Computed values

We ran HSE06 on a Ge dangling bond (backed by two Ge and one O) near the interface of SiO2 on Ge(001) (0.6 Å into the Ge from interface 1) (remark: one site in one model; a metastable level; this method failed its lab check on Si and SiC) and found that its +1/0 CTL with respect to the VBM of Ge is 0.14 eV and its 0/-1 CTL with respect to the VBM of Ge is 0.03 eV.
When a Ge dangling bond (backed by three O) near the interface of nitrided GeO2 on Ge(001) (5.1 Å into the amorphous GeO2 from interface 1) is calculated with HSE06 (remark: one site in one model; this method missed its lab check), the 0/-1 CTL with respect to the VBM of Ge is 0.42 eV, the (0/-1) charge transition level below the CBM of Ge is 0.24 eV, the defect level (0/-1) above E_V of a-GeO2 is 3.85 eV and the (0/-1) charge transition level below the CBM of amorphous GeO2 is 1.33 eV.
When a Ge dangling bond (backed by three Ge) near the interface of Al2O3 on Ge(001) (0.5 Å into the Ge from interface 2, the lower (001) face of Ge against Al2O3) is calculated with r²SCAN (remark: one site in one model; one charge is only metastable; the same calculation in HSE06 failed its lab check on Si and SiC), the 0/-1 CTL with respect to the VBM of Ge is -0.12 eV.
When a Ge dangling bond (backed by two Ge and one O) with P in place of the Ge near the interface of HfO2 on Ge(001) (interface 2 (lower Ge(001) face in contact with HfO2), 0.3 Å into the Ge) is calculated with HISS (remark: one site in one model; one charge is only metastable; includes a wider rearrangement of the stack; the same calculation in HSE06 missed its lab check), the 0/-2 CTL with respect to the VBM of Ge is 0.95 eV.